Computed values

formula & method & remark & 0 K thermochemical limit for the reaction [eV] \\
\hline
dissociative electron attachment to gas-phase InFI yielding F⁻ and InI & CCSD(T)//ωB97X-D3(BJ) & not checked against measurements & -0.49 \\